Calculated properties

| formula | space group | system | theory | remark | result |
|---|---|---|---|---|---|
| beta-N₄Si₃ | - | iron substitutional on silicon, isotropic average, -1 charge state, 5 unpaired spins, electron-phonon scattering not included | PBEsol (partly with r2SCAN force constants) + T-matrix and Boltzmann transport | the same calculation in r2SCAN missed its lab check on dopants that give free carriers; the defect's scattering is probably a little low; leaves out scattering by the defect's spin or reorientation; this method makes the pure crystal's conductivity far too high | lattice heat conductivity for 1 × 10¹⁷ defects per cubic centimetre at 300 K 163 W m-1 K-1; phonon thermal conductivity at 300 K and a defect density of 1 × 10¹⁸ cm⁻³ 160 W m-1 K-1; κ_lat(300 K) at a defect concentration of 1×10¹⁹ cm⁻³ 138 W m-1 K-1; κ_latt(300 K) at a defect concentration of 1×10²⁰ cm⁻³ 78.1 W m-1 K-1; phonon thermal conductivity at 300 K and a defect density of 1 × 10²¹ cm⁻³ 31.8 W m-1 K-1 |
| 3C-CSi | F4̄3m | nitrogen at an interstitial site, charge state q = 0, spin S = 1/2, defect density 1×10²⁰ cm⁻³ | HSE06 (partly with r2SCAN force constants) + T-matrix and Boltzmann transport | the same calculation in r2SCAN missed its lab check; leaves out scattering by the defect's spin or reorientation; may not be converged in the phonon mesh; from a small supercell, whose images affect the defect strongly | κL (300 K, massless defect, IFC perturbation only) 261 W m-1 K-1 |
| cassiterite (O₂Sn) | - | carbon substitutional on tin, charge state 0, off-center C resembling a vacancy-interstitial pair, defect density 1e20 cm⁻³, directional average | HSE06 (partly with r2SCAN force constants) + T-matrix and Boltzmann transport | the same calculation in r2SCAN missed its lab check | phonon thermal conductivity at 300 K with the defect's mass mismatch but unchanged force constants 40.6 W m-1 K-1; phonon thermal conductivity at 300 K with defect-induced force-constant changes but no mass difference 23.2 W m-1 K-1 |
| α-Al₂O₃ | R3̄c | phosphorus substitutional on aluminum, charge state 0, defect concentration 1×10²⁰ cm⁻³, orientational average | r2SCAN + T-matrix and Boltzmann transport | this method missed its lab check | κ_lat at 300 K with boundary scattering (L = 20 nm) 11.0 W m-1 K-1; κ_lat at 300 K with boundary scattering (L = 100 nm) 17.7 W m-1 K-1; κ_lat at 300 K with boundary scattering (L = 1000 nm) 26.2 W m-1 K-1 |
| diamond cubic Si | Fd-3m | Zn on Si's site, neutral, 2 unpaired electrons | r2SCAN + T-matrix and Boltzmann transport | this method missed its lab check; leaves out scattering by the defect's spin or reorientation; rough, as its electronic state depends on the k-points; sensitive to a small gap between the defect's levels | lattice heat conductivity for 1 × 10¹⁷ defects per cubic centimetre at 300 K 164 W m-1 K-1; phonon thermal conductivity at 300 K and a defect density of 1 × 10¹⁸ cm⁻³ 158 W m-1 K-1; κ_lat(300 K) at a defect concentration of 1×10¹⁹ cm⁻³ 130 W m-1 K-1; κ_latt(300 K) at a defect concentration of 1×10²⁰ cm⁻³ 70.2 W m-1 K-1 |
| C | Fd-3m | Al on C's site, charge -1, no free-carrier scattering, 1e20 defects/cm³ | HSE06 (partly with r2SCAN force constants) + T-matrix and Boltzmann transport | the same calculation in r2SCAN missed its lab check on dopants that give free carriers | phonon thermal conductivity at 300 K with the defect's mass mismatch but unchanged force constants 1240 W m-1 K-1; phonon thermal conductivity at 300 K with defect-induced force-constant changes but no mass difference 1060 W m-1 K-1 |
| monoclinic Ga₂O₃ | - | hafnium substitutional on gallium, octahedrally coordinated Ga site, q = +1, defect density 1e20 cm⁻³, without phonon-carrier scattering, orientation-averaged | PBEsol (partly with r2SCAN force constants) + T-matrix and Boltzmann transport | the same calculation in r2SCAN missed its lab check on dopants that give free carriers; the defect's scattering is probably a little low | phonon thermal conductivity at 300 K with defect-induced force-constant changes but no mass difference 15.5 W m-1 K-1 |
| AlN | - | manganese substitutional on aluminum, charge state -1, 5 unpaired electrons, free-carrier scattering neglected, defect concentration 1 × 10²⁰ cm⁻³, directionally averaged | HSE06 (partly with r2SCAN force constants) + T-matrix and Boltzmann transport | the same calculation in r2SCAN missed its lab check on dopants that give free carriers; the defect's scattering is probably a little low; leaves out scattering by the defect's spin or reorientation | κ_lat at 300 K with boundary scattering (L = 20 nm) 29.1 W m-1 K-1; κ_lat at 300 K with boundary scattering (L = 100 nm) 60.6 W m-1 K-1; κ_lat at 300 K with boundary scattering (L = 1000 nm) 103 W m-1 K-1 |